DFT results

According to r2SCAN+U, FeO10SbSc4 (Pm) has a mass density of 4.70 g/cm3 and an E_hull (compound itself excluded from the hull) of 78 meV per atom.

At the DFT (r2SCAN) level, SnV6Zn (R-3m) shows a net magnetization of 0.00 μB per atom.

At the DFT (r2SCAN) level, AlFeGaN4Sc (P-3m1) shows a volume per atom of 11.1 Å³/atom.

At the DFT (r2SCAN) level, AgO5RuTa (P2/m) shows a volume per atom of 12.9 Å³/atom.

At the r2SCAN+U level, Er8Mn7O24 (P-1) shows a K_0 of 177 GPa.

At the DFT-PBEsol level, FeRuSi (Pnma) shows a logarithmically averaged phonon energy ħω_log of 23.2 meV and a twice the first moment of the Eliashberg function α²F(ω) of 207 meV².

According to DFT (r2SCAN), IrO5Sr3 (Pnnm) has an E_f of -2.36 eV atom⁻¹.

According to r2SCAN+rVV10, ordered NiHf0.5Zr0.5S3 (P3m1) has a maximum local magnetic moment of 1.20 μB, a magnetization of 0.01 T and a magnitude of the spin polarisation of the Fermi-level density of states of 56 %.

According to DFT (r2SCAN), Fe4Ni3PtSi16 (P-4m2) has a volume per atom of 13.1 Å³/atom.

At the DFT (r2SCAN) level, Th2COTe (I-4m2) shows a shear modulus of 35 GPa and a Young's modulus E of 91 GPa.

According to r2SCAN+U, MoNi2O6 (P-1) (remark: the magnetic order is undecided) has a net magnetization of 0.44 μB per atom.

At the a learned potential, on a structure that the potential relaxed and DFT didn't level, Ta11Ni4H15 (C2) shows a MLIP-relaxed volume (no DFT relaxation) of 9.10 Å³/atom, an E_f (MLIP energy and geometry, not DFT-relaxed) of -0.119 eV atom⁻¹ and a ML-potential decomposition energy (negative if stable, structure relaxed by the potential and not by DFT) of 71 meV per atom.

According to DFT (r2SCAN), Cr2PoTe2 (P-1) has a net magnetization of 1.22 μB per atom.

According to r2SCAN+rVV10, Cu2SnTaTe5 (P1) has a net magnetization of 0.00 μB per atom.

At the r2SCAN+rVV10 level, MgZrTe3 (Fddd) shows a mass density of 5.51 g/cm3, an E_hull (compound itself excluded from the hull) of 74 meV per atom and a cohesive energy per atom of 4.03 eV atom⁻¹.

At the hybrid DFT (HSE06) level, Al(OH)F2 (I41/amd) shows a theoretical band gap of 7.54 eV.

At the r2SCAN+U level, iron(III) oxide (C2/m) shows a maximum local magnetic moment of 3.91 μB, a magnetization of 0.00 T and an energetic preference for ferromagnetism over the lowest-lying alternative ordering of -255 meV per magnetic atom. In the lab, Fe2O3 (α, corundum, R-3c) shows an ordered moment of 5 μB (for Fe). In the lab, Fe2O3 (γ) shows a saturation magnetisation of 0.478 T (298 K).

According to DFT (r2SCAN), Co13Cu5Y6 (P-3m1) (remark: the magnetic order is undecided) has a maximum local magnetic moment of 1.65 μB, a magnetization of 0.52 T, a magnitude of the spin polarisation of the Fermi-level density of states of 24 % and an energetic preference for ferromagnetism over the lowest-lying alternative ordering of 2 meV per magnetic atom.

According to DFT (r2SCAN), the (110) surface of silver aluminum oxide (Pna21) (remark: may be polar) has a γ_surf of 1.17 J m⁻².

At the an optimally tuned hybrid (PBE-based) level, defect chalcopyrite ZnGa2Se4 (I-4) shows an optimally tuned short-range exact-exchange fraction of 31.5 % and a ⟨r²⟩ − ⟨r⟩² of the Wannier function used for tuning of 2.46 Å².

At the r2SCAN+rVV10 level, Bi14Mo5O36 (C2) shows a volume per atom of 14.9 Å³/atom.

At the r2SCAN+rVV10 level, TiCu3P2 (Pmn21) shows an E_f of -0.43 eV atom⁻¹.

According to DFT (r2SCAN), ordered Sr0.4Ca0.6O (R-3m) has a net magnetization of 0.00 μB per atom.

At the r2SCAN+D4 level, the (01-12) surface of Ti2V (P-3m1) shows a vacuum work function of 3.70 eV.

According to DFT (r2SCAN), AlBe8Mn18Si27 (P4mm) has a mass density of 5.33 g/cm3, an E_hull (compound itself excluded from the hull) of 15 meV per atom, a cohesive energy per atom of 4.30 eV atom⁻¹ and a DOS at E_F of 0.21 per eV per atom.

At the DFT (r2SCAN) level, La2Sn2Te (Amm2) shows an E_f of -1.15 eV atom⁻¹.

According to DFT (r2SCAN), CaBi2SiO6 (P21/c) has an E_f of -2.25 eV atom⁻¹.

According to DFT (r2SCAN), BiO6OsTc (P-31c) has a net magnetization of 0.00 μB per atom.

At the r2SCAN+U level, BiFe3O7Sr (P21) shows a volume per atom of 14.8 Å³/atom.

At the DFT (r2SCAN) level, Sc3Rh4TiTe4 (P-43m) shows a K_0 of 123 GPa.

At the DFT (r2SCAN) level, CuLi4N2Ni (P-3m1) shows a K_0 of 81 GPa.

At the DFT (r2SCAN) level, BIrY (Pbca) shows a volume per atom of 17.2 Å³/atom.